Q: What does r2SCAN+rVV10 shifted to the HSE06 gap give for P4O3S6 (P21/m, monoclinic)?
A: The direct absorption onset at α = 1 μm⁻¹ is 4.31 eV, the calculated optical absorption onset relative to Eg is 0.18 eV, the direct absorption onset at α = 10 μm⁻¹ is 4.50 eV, the α at 589 nm (direct transitions only) is 0.00 per μm and the ideal solar cell efficiency η (thickness L = 0.5 μm, direct absorption) is 0.0 %.

Q: What does r2SCAN+rVV10 shifted to the HSE06 gap give for Rb4HI2Cl (P2/m, monoclinic)?
A: The direct absorption onset at α = 1 μm⁻¹ is 4.75 eV, the calculated optical absorption onset relative to Eg is 0.15 eV, the direct absorption onset at α = 10 μm⁻¹ is 4.84 eV, the α at 589 nm (direct transitions only) is 0.00 per μm and the ideal solar cell efficiency η (thickness L = 0.5 μm, direct absorption) is 0.0 %.